Computed values

KTlH2I4 (I422); PBEsol; formation energy -0.69 eV per atom
NbP2 (C2/m); PBEsol; bulk modulus 167 GPa
CsRbAu2F8 (Imm2); SG4; formation energy -1.70 eV per atom
Na2GeN2 (I4/mmm), -1.5% isotropic strain within the (100) plane; HSEsol; theoretical smallest direct gap 1.597 eV; energy relative to the unstrained cell 3.098 meV/atom; mean in-plane stress, positive in tension -2.105 GPa
Sr2CdBi2 (Cmc2_1), in the unit cell of Sr2CdSb2; HSE06; theoretical band gap 0.60 eV
Al3GaS4Te2 (Cm); HSE06; theoretical band gap 0.84 eV
Ba2SrIn2 (P-3m1); HSE06; lowest optical phonon at the zone centre (negative if imaginary) 53.74 cm⁻¹
BaInGa3 (I-4m2); r²SCAN; volume 24.2 Å³ per atom
AgBS2 (C2/c), -3% isotropic strain within the (001) plane; PET-OMat-S+D3(BJ) (machine-learned potential) (remark: without LO-TO splitting); highest zone-center phonon frequency 813 cm⁻¹
WN (P63/mmc); PBEsol; density of states within about 0.2 eV of the Fermi level 0.391 states/eV per atom; mean Fermi velocity 8.153 10⁵ m/s; Drude plasma energy (mean over directions) 8.729 eV; Drude plasma energy (in the basal plane) 9.493 eV; Drude plasma energy (along c) 6.955 eV; resistivity times mean free path, ρλ (mean over directions) 5.794 10⁻¹⁶ Ω m²
CoPtAl5 (Cm); r²SCAN; density 6.493 g/cm³; mean distance to the nearest neighbour 2.533 Å; lattice constant a 8.803 Å; lattice constant b 2.797 Å; lattice constant c 8.095 Å; β of the conventional cell 93.36 °
Sc2Ni2Si (Immm), -1.5% isotropic strain within the (001) plane; r²SCAN (remark: without LO-TO splitting); highest zone-center phonon frequency 413 cm⁻¹